PBEsol gives the Σ53 (720)[001] symmetric tilt grain boundary in fcc Al (remark: not checked against measurements; the work of separation may be too high) an ideal work of separation of 1.79 J/m^2.
r²SCAN gives the BCC Mo asymmetric tilt GB (Σ3, GB planes (55$\bar{4}$)/($\bar{1}$$\bar{1}$8), tilt axis [1$\bar{1}$0]) (remark: not checked against measurements) an ideal work of separation of 5.49 J/m^2.
PBEsol gives the Σ29 (520)[001] symmetric tilt grain boundary in fcc Rh (remark: not checked against measurements) an ideal work of separation of 4.28 J/m^2.
r²SCAN gives the Σ3 (110) twist grain boundary in fcc Cu (remark: not checked against measurements; a lower structure may exist; the cut leaves faces that lie above the crystal's plain ones) an ideal work of separation of 3.07 J/m^2.
HSE06 gives the Σ3 (110) twist grain boundary in rock-salt MgO (remark: not checked against measurements; the cut leaves faces that lie above the crystal's plain ones) an ideal work of separation of 2.50 J/m^2.
r²SCAN predicts that the hcp Ru(0001) / 7 H atoms per nm² / hcp Ru(0001) junction (listed from the bottom up, close-packed rows parallel) (remark: this method missed its lab check; an idealized interface) has an interface-stack work of separation, weakest plane of 4.59 J/m^2.
PBEsol gives the Σ13(510) symmetric tilt grain boundary with a [001] tilt axis in bcc Ta (remark: not checked against measurements) an ideal work of separation of 4.34 J/m^2.
PBEsol gives the Σ5 (210)[001] symmetric tilt grain boundary in bcc W (remark: not checked against measurements) an ideal work of separation of 5.43 J/m^2.